Calculated properties

BiIn2SbTe6 (Pm, #6), +1.5% (001) biaxial strain; HSE06+D3(BJ); calculated bandgap energy: 0.47 eV
Nb10CoRh (C2/m, #12), -1.5% (100) biaxial strain; hybrid DFT (HSE06); calculated bandgap energy: 0.00 eV
KTlI2 (R3m, #160), ε_[11-20] = +1.5%, uniaxial; DD-RSH-CAM; calculated bandgap energy: 4.51 eV
Ta8SiC3 (P-3m1, #164); DFT-PBEsol; calculated bandgap energy: 0.00 eV
BaLa2Ag (P4mm, #99); WC; calculated bandgap energy: 0.00 eV
CuGaI4 (I-4, #82), at 2 gigapascals; DFT-PBEsol; calculated bandgap energy: 1.30 eV
SrAu4P2 (R-3m); WC; calculated bandgap energy: 0.00 eV
TiNH (F-43m, #216), using the ZrNH cell parameters; hybrid DFT (HSE06); calculated bandgap energy: 1.29 eV
CsCa2TaO5 (Immm, #71), using the RbCa2TaO5 cell parameters; vdW-DF3-opt2; calculated bandgap energy: 3.20 eV
Na3VO4 (I-42m, #121); r2SCANh; calculated bandgap energy: 5.24 eV
Mg2Zn2Se3Te (R3m, #160); M06-SX; calculated bandgap energy: 1.91 eV
PdAlTe4 (C2/m), -0.8% biaxial strain in the (001) plane; PBEsol+DMFT; calculated bandgap energy: 0.00 eV
ScAs3Se6 (R3m, #160); GW (G0W0@PBEsol); calculated bandgap energy: 0.94 eV
Ga2S3 (Imm2, #44); DFT (r2SCAN) (remark: doubtful: two programs disagree under PBEsol); calculated bandgap energy: 1.95 eV; vs expt.: Ga2S3 (Cc): band gap 3.4 eV
HgV2O6 (Amm2, #38); hybrid DFT (HSE06); calculated bandgap energy: 2.84 eV
Rb4HICl2 (Cmmm, #65); hybrid DFT (HSE06); calculated bandgap energy: 4.85 eV
MgY4Ga3 (P4/mmm, #123); DFT-PBEsol; calculated bandgap energy: 0.00 eV
alpha-quartz SiO2 (P3221), +2% biaxial strain in the (0001) plane, other dimensions held; hybrid DFT (HSE06); calculated bandgap energy: 7.67 eV; vs expt.: unstrained SiO2 (α-quartz, P3121): band gap 8.9 eV
SnS2 (R-3m), +4.5% uniaxial strain along [1-100], other dimensions held; PBEsol0; calculated bandgap energy: 2.59 eV; vs expt.: unstrained SnS2 (2H, P-3m1): band gap 2.2 eV (indirect)
BiPO4 (Cmcm), at 8 GPa; PBE0; calculated bandgap energy: 5.95 eV; vs expt.: BiPO4 (phase not stated) at ambient pressure: optical gap 4.2 eV (Tauc-type extrapolation, hydrothermal powder, UV-Vis diffuse reflectance)
Ag2In2SeSTe2 (P1); DSH; calculated bandgap energy: 1.34 eV
VWCr2 (Fm-3m, #225); hybrid DFT (HSE06); calculated bandgap energy: 0.00 eV
TiTaNbIr (F-43m, #216); r2SCAN+SOC; calculated bandgap energy: 0.00 eV
BaMg2P2 (P-3m1, #164); GLLB-SC; calculated bandgap energy: 2.45 eV
AgMn2InTe4 (I-42m, #121), -1.5% (001) biaxial strain; MS0; calculated bandgap energy: 1.35 eV
KTl2TaO4 (Cm, #8), under biaxial strain of -1.5% in the (001) plane, other dimensions fixed; DD-RSH-CAM; calculated bandgap energy: 4.60 eV
InVO4 (Pnc2); r2SCAN+D3(BJ)-ATM; calculated bandgap energy: 2.58 eV
ordered Zr3In0.5Ga0.5 (Pm-3, #200); hybrid DFT (HSE06); calculated bandgap energy: 0.00 eV
Au4AgSn3 (Pmm2, #25), ε_[001] = +1%, uniaxial; optB88-vdW (remark: doubtful: it relaxed to a cell whose proportions differ from the given one's by over 8%); calculated bandgap energy: 0.00 eV
B19 MoRh, ε_[010] = +1.2%, uniaxial; HISS; calculated bandgap energy: 0.00 eV; vs expt.: unstrained MoRh (phase not stated): band gap 0 eV (a metal, no gap)
ZnGeO3 (C2/c, #15); GW (G0W0@r2SCAN); calculated bandgap energy: 4.38 eV
TaWTiRu (F-43m, #216), using the TaWMoRu cell parameters; AM05; calculated bandgap energy: 0.00 eV